A C atom (bonded to 2 H, C and Al; one of 3 alike) of intact adsorbed AlEt3 on amorphous SiO2 with 4.1 Si-CH3 per nm² (coverage 0.69 per nm²) was studied in r2SCAN+rVV10 (remark: one small patch, and a learned potential made the glass; at best metastable, as a reacted form is lower), where its carbon–hydrogen bond length equals 1.10 Å, its C–C bond length equals 1.53 Å, its carbon–aluminum bond length equals 1.98 Å and its z − z(top heavy atom of the adsorbate-free surface) equals 0.4 Å.